First-principles data

β-Si3N4 [P63/m], interstitial O, charge -1, spin 1/2, about Cs symmetry, nucleus: N with 3 Si at 1.73 to 1.74 Å, 2.94 Å from the atom with the most spin, mean of 2 alike by HSE06 hybrid DFT (remark: this charge is never the stable one) => a_iso(¹⁴N) -1.09 MHz, ¹⁴N anisotropic hyperfine constant b (A∥ = a + 2b) 0.19 MHz, e²Qq/h (¹⁴N) -2.53 MHz, asymmetry parameter η 0.05, atomic spin population (Voronoi partitioning) 0.000 electrons